First-principles data

At the PBEsol on HSE06 geometries level, Ag on Si's site in diamond cubic Si (Fd-3m) (charge -1, spin 1, about C3v symmetry, nucleus: Si with 4 Si at 2.32 to 2.36 Å, 3.82 Å from the atom with the most spin, mean of 3 alike) (remark: the ground state is unsure) shows a net spin on the atom (in its Voronoi cell) of 0.017 electrons.
At the r2SCAN on HSE06 geometries level, an iron dopant on a silicon site in 4H-SiC (4H polytype, charge +1, spin 3/2, on the hexagonal site of Si, about C3v symmetry, nucleus: C with 3 Si at 1.89 to 1.91 Å and 1 Fe at 1.95 Å, 1.95 Å from the atom with the most spin, mean of 3 alike) (remark: the ground state is unsure) shows a net spin on the atom (in its Voronoi cell) of -0.061 electrons.